| crystal | system | functional | remark | Gibbs free energy of the reactant complex relative to the separated reactants at 25 °C [kJ/mol] | Gibbs energy of activation Δ‡G for TS1 measured from the isolated reactants (formation of the Si-O bond, 25 °C) [kJ/mol] | free energy ΔG of the reaction intermediate referenced to infinitely separated reactants (adduct, 25 °C) [kJ/mol] | ΔG_TS2 (Si-H breaking + H transfer, T = 25 °C, relative to the free reactants) [kJ/mol] | relative Gibbs energy of the post-reaction complex (25 °C, separated reactants as zero) [kJ/mol] |
|---|---|---|---|---|---|---|---|---|
| aqueous cleavage of the Si-H bond of Si(OH)-H on an edge of a ten-atom cage cut from silicon and capped with H, as on a (100) face (a cluster model of silicon) by OH⁻ with N(CH3)4⁺ | 3 additional explicit water molecules, 1 M preassociated etchant, associative pathway | ωB97M-V/SMD//B3LYP-D4 | this method missed its lab check | -23.4 | 23.0 | -6.0 | 25.0 | -99.0 |